DFT results

formula	space group	case	functional	remark	result
K2Sr2Mg5Ti2Sb6TeO30	R3	-	r²SCAN+rVV10	-	cell volume per atom 13 Å^3/atom
Zn11I2O18	P-3	(0001) surface	r²SCAN	may be polar	specific surface energy 1.1 J/m²
Co2F5	C2/c	-	r²SCAN+U	-	cell volume per atom 12 Å^3/atom
M'-type YTaO4	-	-	a fit to the RPA's screening (on r²SCAN's bands)	-	screening wavenumber 1.46 Å⁻¹
SrY2Zr6N9	C2/m	compare: mixture	RPBE	-	RPBE equilibrium volume 13.36 Å^3/atom; RPBE enthalpy of formation ΔH_f at 0 K -1.446 eV atom⁻¹
LiCdInI4	Pnma	-	r²SCAN	-	net magnetic moment μ 0.0 μ_B/atom
Hf3Si2N6	R-3m	-	r²SCAN	-	shear modulus μ 161 GPa; E 404 GPa
Ca2MgTeO6(01-1) slab	P-1	-	r²SCAN	-	specific surface energy 1.0 J/m²
MnPd5Hg2	C2/m	-	r²SCAN	-	net magnetic moment μ 0.6 μ_B/atom
MgGa2Te4	I-4	-	r²SCAN+rVV10	-	net magnetic moment μ 0.0 μ_B/atom
AgSbO3	C2/m	-	r²SCAN	-	mass per unit volume 6.50 g/cm³; decomposition energy ΔE_d (compound minus competing phases) 8 meV per atom; energy of cohesion 3.90 eV atom⁻¹
La3Cu3P4	R-3m	-	r²SCAN	-	mass per unit volume 5.90 g/cm³; decomposition energy ΔE_d (compound minus competing phases) 37 meV per atom; energy of cohesion 4.82 eV atom⁻¹; DOS(E_F) 0.07 per eV per atom